Computed values

Calculations on an O atom (bonded to 1 In, 1 Ga and 1 Zn; to 1 In, 1 Ga and 2 Zn without the defect; 2.19 Å from the defect) at an O vacancy (charge +2; the missing O was bonded to 1 In, 1 Ga and 1 Zn; nearest metals Zn at 2.0 Å, Ga at 2.3 Å, In at 2.5 Å, Ga at 3.1 Å and Ga at 3.3 Å) in am-InGaZnO₄ with r2SCAN (remark: not checked against measurements; a learned potential made the glass; without the cell's charged background, about 0.2 eV higher per unit of positive charge; with the core hole its sign may differ) yield an initial-state O 1s binding-energy shift (relative to its element's mean in the defect-free film) of -0.34 eV and an initial-state O 1s binding-energy shift (relative to the same atom without the defect) of 0.16 eV.